{"compound": "K2FeO2F4", "space_group": "C2/m, No. 12", "method": "r2SCAN", "remark": "doubtful: two programs disagree under PBEsol", "volume [Å³ per atom]": 13.7}
{"compound": "K2HfHF5", "space_group": "Amm2, No. 38", "system": "external pressure of 8 GPa", "method": "r2SCAN", "volume [Å³ per atom]": 11.9}
{"compound": "Mg5PdIn2", "space_group": "I4/mmm, No. 139", "system": "-0.5% isotropic strain within the (001) plane", "method": "PBEsol", "volume [Å³ per atom]": 19.8}
{"compound": "HfSc2PdCu2Zn3", "space_group": "Amm2", "system": "+0.75% biaxial strain in the (001) plane", "method": "r2SCAN", "volume [Å³ per atom]": 16.4}
{"compound": "LuCuCoP2", "space_group": "I-4m2, No. 119", "method": "r2SCAN", "volume [Å³ per atom]": 13.7}
{"compound": "Mg3ZnPb2S4Se2", "space_group": "P1, No. 1", "system": "+1.5% isotropic strain within the (001) plane", "method": "PBEsol", "volume [Å³ per atom]": 26.3}
{"compound": "VAu3", "space_group": "Pm-3m", "method": "PBEsol", "volume [Å³ per atom]": 16.6}
{"compound": "Ti2W10Al3Cu", "space_group": "Fmm2", "method": "r2SCAN+D3(BJ)-ATM", "volume [Å³ per atom]": 15.2}